First-principles data

According to r²SCAN, triclinic CsPTeO5 [P-1] has a V_zz(Te) of -62.0 ×10²¹ V/m² and a η of the EFG at Te of 0.22.